Calculated properties

Crystal	Case	Method	Remark	Result
free-standing (001) slab of monoclinic (P21/c) ZrO2 with 4 cation layers	each surface carrying 2 added H2O per 27 Å²	r2SCAN+rVV10	not checked against measurements	mean d(M–OH) for surface OH bonded to 2 cations 2.20 angstrom; average Bader charge of surface OH bonded to 2 cations -0.71 e; mean d(M–H2O) for surface H2O bonded to 1 cation 2.38 angstrom; average Bader charge of surface H2O bonded to 1 cation 0.01 e
unsupported (111) nanosheet comprising 5 cationic layers of orthorhombic Pca21-HfO2	polarization along c, 1 OH⁻ adsorbed on the positive surface and 1 H⁺ on the negative surface per 45 Å² cell	r2SCAN+rVV10	not checked against measurements	mean metal–OH distance for OH bonded to 2 metal atoms at the negative polar face 2.19 angstrom; average Bader charge qB of OH bridging 2 cations on the negatively polarised face -0.70 e